* third saddle point on the path for oxidation of the Ga-P bond of the Ga(OH)2(H2O)-PH2 cluster (GaP model) by H2O2 in water, 3 further explicit waters, etchant at 1 mol/L, multistep oxidation; at this point: P-O forms, Ga-P breaks, O-O breaks and H transfer: B3LYP-D4/C-PCM interatomic distance r(Ga-P) for the bond to the departing group 2.884 angstrom, magnitude of the imaginary wavenumber 554 1/cm
* the first transition state in the aqueous cleavage of the Ga-P bond of Ga(OH)2(H2O)-PH2 (a cluster model of GaP) by H3PO4, 2 further explicit waters, etchant at 1 mol/L, a path on which the metal first binds the new group; at this point: Ga-O forms: B3LYP-D4/C-PCM interatomic distance r(Ga-P) for the bond to the departing group 2.315 angstrom, magnitude of the imaginary wavenumber 65 1/cm, forming Ga–O bond distance 2.871 angstrom, entering group–reaction centre–leaving group angle 78 °